Simulation summary

PET-OMat-S (machine-learned potential) predicts that Sr substituting for Rb in Rb2PtH6 [Fm-3m] (1 in 16) has a substitutional energy of -0.31 eV. r²SCAN predicts that an arsenic dopant on a germanium site (site 1 of 3) in PtNi3La2Ge4 [C222, #21] (site fraction 1/12) has a substitutional energy of -0.43 eV. r²SCAN predicts that a selenium dopant on a bromine site (next to 2 Be) in BeCsBr3 [Cmc21, #36] (site fraction 1/18) has a substitutional energy of 2.17 eV. r²SCAN gives a phosphorus dopant on an oxygen site (site 1 of 3) in BiAg2O3 [Pnn2, #34] (site fraction 1/12) a substitutional energy of 2.39 eV. r²SCAN predicts that a silver dopant on a vanadium site (6-fold site) in V3B2 [P4/mbm, #127] (site fraction 1/18) has a substitutional energy of 4.99 eV. GGA-PBEsol predicts that Ag substituting for Pd in Mg5PdZn2 [Fmmm] (1 in 4) has a substitutional energy of 0.86 eV. r2SCAN+SOC gives a cadmium dopant on an iridium site in Ir3Nb [Pm-3m, #221] (site fraction 1/24) (remark: doubtful: it includes the strain energy of another functional's geometry) a substitutional energy of 2.13 eV. r²SCAN predicts that an arsenic dopant on an antimony site (site 1 of 3) in ordered InP0.625Sb0.375 [P1, #1] (site fraction 1/6) has a substitutional energy of -0.44 eV. revTPSS gives an iridium dopant on an indium site in ZB InP (site fraction 1/16) (remark: doubtful: it includes the strain energy of another functional's geometry) a substitutional energy of 1.95 eV. HSE gives a tantalum dopant on a zirconium site (8-fold site) in Pb3Zr5Te [P63/mcm, #193] (site fraction 1/20) a substitutional energy of 1.55 eV. r²SCAN gives Se substituting for O in Y3InO [P63/mmc] (1 in 6) a substitutional energy of 4.29 eV. r²SCAN gives a germanium dopant on a tungsten site in D019 Co3W [P63/mmc, #194] (site fraction 1/6) (remark: doubtful: it includes the strain energy of another functional's geometry) a substitutional energy of 0.21 eV. PET-OMAD-S (machine-learned potential) predicts that a gold dopant on a palladium site (next to 2 In and 10 Pd) in InPd5 [R32, #155] (site fraction 1/20) has a substitutional energy of -0.06 eV. GGA-PBEsol predicts that a nitrogen dopant on an oxygen site (4-fold site) in perovskite NiGdO3 [Pnma, #62] (site fraction 1/24) has a substitutional energy of 3.81 eV. PET-OMAD-S (machine-learned potential) gives a sulfur dopant on a tellurium site in CuSc4Te [P21/m, #11] (site fraction 1/4) a substitutional energy of -0.77 eV. GGA-PBEsol predicts that a lead dopant on a copper site (site 2 of 3) in ordered CuGa0.5Al0.5O2 [Imm2, #44] (site fraction 1/8) has a substitutional energy of 1.24 eV.